DFT results

EuCrP2O8 in C2/c by r2SCAN+U -> magnetisation 0.73 T, spin polarisation at Fermi level 100 %
CsRbAu2Hg2 in P-3m1 by r2SCAN -> electrons per atom (filled shells, Cs 5p) 6.0, band centre from the Fermi level (filled shells, Cs 5p) -9.99 eV, electrons per atom (filled shells, Rb 4p) 6.0, band centre from the Fermi level (filled shells, Rb 4p) -12.36 eV, electrons per atom (filled shells, Au 5d) 9.9, band centre from the Fermi level (filled shells, Au 5d) -3.95 eV
Al3ZnCa4 in Pmm2 by r2SCAN -> absorption of a small sphere in water (400 to 700 nm) 32 μm²/μm³, absorption of a small sphere in water (700 to 1350 nm) 4.9 μm²/μm³
Rh4Zr3Mg in R-3m by r2SCAN -> nearest neighbours (Zr–Rh) 2.72 Å, nearest neighbours (Mg–Rh) 2.85 Å
SmPrCe2N4 in P2/m by HSE06 (remark: 4f levels left out) -> theoretical band gap 0.00 eV
MnCo2Zn2 in R-3m by r2SCAN -> theoretical band gap 0.00 eV
Al7Au3Gd in R-3c by r2SCAN (remark: metallic, and in good metals electrons carry most of the heat) -> bulk over shear modulus 1.60, longitudinal sound speed 5.12 km/s, transverse sound speed 2.99 km/s, mean sound speed 3.31 km/s, Debye temperature 377 K, minimum lattice thermal conductivity 0.90 W/(m K)
InCs4Cl5 in I4 by r2SCAN+rVV10 -> electron effective mass 0.92 electron masses
Ga3Cu4Y2Si in P-4m2 by r2SCAN -> volume 16.5 Å³ per atom
Y3LaB24 in Pmmm by r2SCAN -> nearest neighbours (B–B) 1.63 Å, nearest neighbours (Y–B) 2.98 Å, nearest neighbours (La–B) 3.02 Å
RbTl2Br4 in P2/m by r2SCAN+rVV10 -> electron effective mass 3.30 electron masses
RbK3(O2)3 in R-3c by r2SCAN -> magnetisation 0.12 T, spin polarisation at Fermi level -100 %
Zn2Ir3 in R-3m by r2SCAN -> bulk modulus 256 GPa
BaNiRhZn in R3m by r2SCAN -> states at the Fermi level 0.55 per eV per atom
LaGa6 in P4/nbm by r2SCAN -> unscreened plasma energy of free electrons 3.99 eV, least unscreened plasma energy over polarisations 2.70 eV, lowest plasmon 13.83 eV, plasmonic quality −ε1/ε2 at 633 nm 0.10, sunlight absorbed by an opaque piece 36 %, daylight through a 10 nm film 15 %
Ag4BrF3 in Cmmm by r2SCAN -> absorption of a small sphere in water (400 to 700 nm) 4.1 μm²/μm³, absorption of a small sphere in water (700 to 1350 nm) 0.27 μm²/μm³
RuMn3Cu3CaO12 in R-3 by r2SCAN+U -> magnetic moment 0.48 μB per atom
Y5Gd11O24 in C2 by r2SCAN -> bulk over shear modulus 2.36, longitudinal sound speed 5.72 km/s, transverse sound speed 2.97 km/s, mean sound speed 3.33 km/s, Debye temperature 397 K, minimum lattice thermal conductivity 1.0 W/(m K)
ZnCu6NiSr2 in C2/m by r2SCAN -> quadrupole coupling size (Ni) 11.4 MHz, highest NQR line (Ni) 5.72 MHz, field gradient Vzz (Zn) -8.82 ×10²¹ V/m², field gradient's asymmetry (Zn) 0.00, quadrupole coupling size (Zn) 26.0 MHz, highest NQR line (Zn) 7.80 MHz
Sc6Si2SbSe3 in C2/m by r2SCAN (remark: metallic, and in good metals electrons carry most of the heat) -> bulk over shear modulus 1.54, longitudinal sound speed 5.74 km/s, transverse sound speed 3.39 km/s, mean sound speed 3.75 km/s, Debye temperature 402 K, minimum lattice thermal conductivity 0.90 W/(m K)
NbTa4GeB2 in I4/mcm by r2SCAN -> electrons per atom (filled shells, Ge 4p) 3.0, band centre from the Fermi level (filled shells, Ge 4p) -3.77 eV, electrons per atom (filled shells, B 2p) 2.6, band centre from the Fermi level (filled shells, B 2p) -3.45 eV
Ta4VMo3 in Pmmm by r2SCAN -> theoretical band gap with spin-orbit coupling 0.00 eV
K3LaB2O6 in Pnnm by r2SCAN -> electron effective mass 0.57 electron masses
CoRe2O8·4H2O in P-1 by r2SCAN+U+rVV10 -> nearest neighbours (O–H) 0.98 Å, nearest neighbours (Re–O) 1.72 Å, nearest neighbours (Co–O) 2.06 Å